Within r²SCAN, LaCu3O6 (C2/m) is found to have a volume of 12.6 Å³/atom.

rhombohedral V3Mn4Ga (R3) was studied in r²SCAN, where its volume equals 13.7 Å³/atom.

The (110) surface of FeRhAl2 (P4/mmm) was studied in r²SCAN, where its surface energy equals 1.88 J/m2.

Sr3O2 (P21/c) was studied in r²SCAN (remark: the magnetic order is undecided), where its largest atomic moment equals 0.05 μB, its magnetisation equals 0.01 T and its size of the spin polarisation at Fermi level equals 13 %.

triclinic Ca3NbO5 (P-1) was studied in r²SCAN, where its density equals 4.13 g/cm³, its energy above competing phases equals 84 meV/atom and its cohesive energy equals 6.08 eV/atom.

Within r²SCAN, hexagonal RbKPt (P63/mmc) is found to have a calculated least direct gap of 1.66 eV.

Within r²SCAN, triclinic Ba3Zn3N4 (P-1) is found to have a volume of 20.8 Å³/atom.

hexagonal TaCr2C2P (P63/mmc) was studied in r²SCAN, where its largest atomic moment equals 2.00 μB, its magnetisation equals 0.72 T, its size of the spin polarisation at Fermi level equals 62 % and its lead of parallel spins over the best other order equals 28.8 meV per magnetic atom.

orthorhombic NaBiTc2O6 (Pmn21) was studied in r²SCAN+rVV10, where its density equals 7.46 g/cm³, its energy above competing phases equals 8 meV/atom and its cohesive energy equals 5.08 eV/atom.

tetragonal Ni3BiN (P4/mmm) was studied in r²SCAN+rVV10, where its volume equals 14.3 Å³/atom.

Within r²SCAN, rhombohedral BaCa2MnPHF4 (R3m) is found to have a density of 3.82 g/cm³, an energy above competing phases of 105 meV/atom and a cohesive energy of 4.67 eV/atom.

Within r²SCAN, the (10-14) face of rhombohedral HgCd2O3 (R-3m) is found to have a surface energy of 0.53 J/m2.